Simulation summary

Q: What does binary-encounter-Bethe (BEB) theory on Hartree-Fock orbitals with an ωB97M-V threshold give for gaseous CrO2(NH2)2 (name: diamidodioxochromium) (remark: not checked against measurements; its ionization threshold is unsure; Hartree-Fock's electronic state may differ from DFT's; a structure keeps a stray imaginary mode)?
A: The peak value of the total electron ionisation cross-section Q_ion is 10.3 Å² and the electron energy at the ionization cross section maximum is 93 eV.

Q: What does r2SCAN+rVV10 give for a free-standing (1̄01) slab of monoclinic (P21/c) HfO₂ with 8 cation layers (H₂O adsorbed on both faces, 5 per 35 Å² on each) (remark: not checked against measurements; some molecules are loosely bound and turn easily; sensitive to the arrangement of H)?
A: The average bond length in cation layer 1 from the surface with the higher vacuum level is 2.128 Å, the average bond length in cation layer 2 from the surface with the higher vacuum level is 2.126 Å, the average bond length in cation layer 3 from the surface with the higher vacuum level is 2.126 Å, the average bond length in cation layer 4 from the surface with the higher vacuum level is 2.125 Å, the average bond length in cation layer 5 from the surface with the higher vacuum level is 2.125 Å and the average bond length in cation layer 6 from the surface with the higher vacuum level is 2.125 Å.

Task: estimate the harmonic transition-state theory on RPBE//rev-vdW-DF2 result for the formation of MoO(NH)(OH)* from MoO₂(NH₂)* on the Mo/N-terminated (001) surface of β-Mo₂N.
Answer: base-10 logarithm of the forward reaction rate constant in s⁻¹ at 200 °C -2.9, base-10 logarithm of the forward reaction rate constant in s⁻¹ at 300 °C -0.1, base-10 logarithm of the forward reaction rate constant in s⁻¹ at 400 °C 1.9 and base-10 logarithm of the reverse reaction rate constant in s⁻¹ at 300 °C 5.6

Task: estimate the r2SCAN ΔSCF on HSE06 geometries result for a Si atom (bonded to 1 O at 1.65 Å and 3 Si at 2.35 to 2.47 Å; 1.2 Å into the Si from the interface) in a stack of SiO₂/Si(001) (remark: atoms' shifts narrowly missed their lab check; one small model of the interface; the frozen core made Si's shifts 12% too large in test molecules).
Answer: Si 2p XPS peak shift towards higher binding energy from the average position inside the elemental silicon 1.10 eV

Task: estimate the r2SCAN with semicore states result for an O atom (bonded to 3 In and 1 Zn at 2.00 to 2.39 Å) in amorphous 2:1:2 indium-gallium-zinc oxide (pristine structure from quench run 4) (remark: such values missed their lab check; a learned potential made the glass).
Answer: oxygen-17 quadrupolar coupling C_Q 2.07 MHz

Q: What does RPBE//rev-vdW-DF2 give for the reaction Ir(acac)3(g) → Ir(s) + 27/4 C(s) + 3 CO2(g) + 21/4 CH4(g) (acac: acetylacetonate) (remark: this method missed its lab check, putting depositions too far uphill)?
A: The reaction energy (electronic) is -5.51 eV, the ΔG at 200 °C with each gas at 1 bar is -10.64 eV, the ΔG at 300 °C with each gas at 1 bar is -11.61 eV and the ΔG at 400 °C with each gas at 1 bar is -12.55 eV.

Task: estimate the PW6B95-D3(BJ)//ωB97X-D3(BJ) result for the gas-phase ligand exchange Rh(C2H4)2Cp + Al(CH3)3 → Rh(C2H4)2(CH3) + Al(CH3)2Cp (remark: not checked against measurements).
Answer: TS enthalpy at 298 K relative to separated reactants (singlet pathway, step 2 of 2) 68.7 kJ/mol

Q: What does r2SCAN give for Sn_i in amorphous TiSi (seeded in the largest open-volume sites and relaxed, site-averaged) (remark: a learned potential made the glass)?
A: The Bader charge of Sn at its equilibrium site is -0.60 e, the VB(Sn), relaxed site is 22.9 Å^3, the magnetic moment of Sn at rest (not at a saddle point) is 0.0 μB and the shortest interatomic distance from Sn after relaxation is 2.64 Å.

Task: estimate the r2SCAN result for Mo_i in amorphous Ni₅₀Ta₅₀ (seeded in the largest open-volume sites and relaxed, site-averaged) (remark: a learned potential made the glass).
Answer: Bader charge of Mo at the saddle point of the lowest-barrier hop -0.24 e, atoms-in-molecules (AIM) volume of Mo at the saddle of the easiest diffusion jump 16.7 Å^3, magnetic moment on Mo at the transition state for the lowest-energy-barrier hop 0.0 μB and shortest interatomic distance to Mo at the saddle point of the minimum-barrier jump 2.42 Å

Q: What does rev-vdW-DF2 give for H₂O(a) → OH(a) + H(a) on RhAl(110)-Al/Rh (remark: this method missed its lab check)?
A: The activation barrier relative to the adsorbed reactant is 0.52 eV and the apparent activation barrier, referenced to the gas-phase reactant is -0.02 eV.

Q: What does B2GP-PLYP-D3(BJ)//ωB97X-D3(BJ) give for dissociative electron capture by gaseous OsOF₄ to give OsF₄⁻ and atomic oxygen (remark: not checked against measurements)?
A: The 0 K thermochemical limit for the reaction is 1.07 eV.

Task: estimate the scalar-relativistic MP2 result for a pair of neutral Be and I atoms in vacuum (lowest-lying state found, classical elastic scattering, repulsive part of the interaction, vs. relative kinetic energy) (remark: not checked against measurements; the basis may hold a barely bound electron too tightly).
Answer: diffusion cross-section Q⁽¹⁾ at E = 3000 eV 0.256 Å²

Task: estimate the LAK result for Cu9 S5 in R3̄m (cell and coordinates from the r²SCAN meta-GGA).
Answer: average Fermi velocity 2.89 ×10⁵ m/s

Task: estimate the harmonic transition-state theory on optB88-vdW//rev-vdW-DF2 result for the reaction Ti(N(CH3)2)Cl* → Ti(N(CH3)2)* + Cl* on Al-terminated Al3Ti(110) (remark: the same calculation in rev-vdW-DF2 missed its lab check on barriers; the program warned about an electronic state).
Answer: base-10 logarithm of the forward reaction rate constant in s⁻¹ at 200 °C 2.8, base-10 logarithm of the forward reaction rate constant in s⁻¹ at 300 °C 4.6, base-10 logarithm of the forward reaction rate constant in s⁻¹ at 400 °C 5.9 and log10 of the reverse rate constant in s⁻¹ at 300 °C, per site at unit coverages 13.1

Task: estimate the r2SCAN+rVV10 result for SF₆ adsorbed on a clean amorphous InGaZnO₄ surface (associative (non-dissociative) adsorption at 0.86 nm⁻²) (remark: one small patch, and a learned potential made the glass).
Answer: Bader net charge on the adsorbed molecule or its fragments -0.02 e and vacuum level shift upon adsorption -0.48 eV

Task: estimate the r2SCAN ΔSCF on HSE06 geometries result for an O atom (bonded to 1 H at 0.98 Å and 3 In at 2.11 to 2.34 Å; bonded to the added H; 2.3 Å into the amorphous In2O3 from the interface) at an O vacancy with added NH (charge +4; 1.3 Å into the amorphous In2O3 from the interface) in a stack of amorphous HfO₂/amorphous In₂O₃ heterostructure (remark: atoms' shifts narrowly missed their lab check; one small model of the interface; includes a wider rearrangement of the stack; atoms move off their sites; the passivant doesn't stay bonded at the defect).
Answer: O 1s CLS vs. the same atom with the defect absent 2.19 eV

Q: What does rev-vdW-DF2 give for the reaction Al(CH3)2F* → Al(CH3)F* + CH3* on Al-terminated Al3Ta(110) (remark: the saddle has no imaginary mode on a rigid slab)?
A: The aluminum-carbon distance in the activated complex (bond being broken) is 3.52 Å, the net Bader charge of the adsorbate at the transition state is -1.14 e and the ZPE correction to the forward barrier is -0.05 eV.

Task: estimate the scalar-relativistic r2SCAN result for an isolated pair of neutral Mn and Ge atoms (lowest electronic state found, positive if the Ge end is positive).
Answer: μ(R = 2 Å) -2.37 D and μ(R = 2.2 Å) -2.61 D

Q: What does B3LYP-D4/C-PCM with no outer waters give for aqueous [Co(NH3)4(H2O)2]³⁺ (octahedral, singlet)?
A: The harmonic wavenumber of the highest-frequency mode is 3790 cm-1.

Task: estimate the optB88-vdW//rev-vdW-DF2 result for CH₃N(CH₂)CHC(CH₂)O* dissociation to CH₂N(CH₂)CHC(CH₂)O* + H* at the (111) surface of copper (remark: not checked against measurements).
Answer: ΔE_rxn (species adsorbed separately) 0.64 eV

Q: What does HSE06 give for a vacancy of C next to interstitial H in 3C-SiC in F-43m (3C polytype, charge 0, spin 1/2, about C2v symmetry, nucleus: Si with 1 H at 1.63 Å and 3 C at 1.87 to 1.89 Å, with the most spin, mean of 2 alike)?
A: The N↑ − N↓ in the atom's Voronoi cell is 0.203 electrons, the Ns↑ − Ns↓ in the atom's PAW sphere is 0.032 electrons, the net p-electron spin within the atom's projector augmented-wave sphere is 0.107 electrons and the d-orbital spin population in the atom's PAW sphere is 0.004 electrons.

Q: What does HSE06 give for a vacancy of O next to interstitial H in monoclinic ZrO2 in P21/c (charge -2, spin 1/2, on the O site with 4 Zr at a mean 2.21 Å, about C1 symmetry, nucleus: Zr with 6 O at 2.08 to 2.27 Å, 3.44 Å from the atom with the most spin) (remark: hardly checked against measurements for such a metal; the orbital term is left out, and may be large; the isotropic part lacks core polarization)?
A: The ⁹¹Zr anisotropic hyperfine coupling constant b (A∥ = a + 2b) is -6.59 MHz.

Q: What does r2SCAN+rVV10 give for a theta-Al₂O₃ (001) slab model (space group C2/m, 6 cation layers, no substrate) (indexed on a 11.8 × 2.9 × 5.6 Å cell, 2×1 cell, with 2 × (O replaced by NH) on each face per 34 Å² cell) (remark: not checked against measurements)?
A: The surface stress component parallel to the 5.81 Å lattice vector (positive = tensile) is 2.33 N/m, the surface stress perpendicular to the 5.81 Å cell edge (tensile positive) is 1.44 N/m and the magnitude of the surface stress fxy (x along the 5.81 Å cell edge) is 0.69 N/m.

Q: What does ωB97M-V//ωB97X-D3(BJ) give for the gas-phase dissociative electron attachment e⁻ + InMe2(NMe3) → InMe(NMe3) + CH3⁻ (remark: not checked against measurements)?
A: The 0 K thermochemical limit for the reaction is 1.28 eV.